Formula & System & Method & Remark & EB(In 3d5/2) (adsorbate-free surface E_vac = 0, calibrated to one experimental line) [eV] \\
\hline
bare InP(110) & surface In atom (bonded to 3 P, and to O of the adsorbate; 0.5 Å below the adsorbate-free surface's top heavy atom) beside intact adsorbed iPrOH, coverage 0.68 per nm² & r²SCAN ΔSCF on r²SCAN+rVV10 geometries & its lab check passed, but had no case like this; its calibration, in a metal, may not carry over & 449.34 \\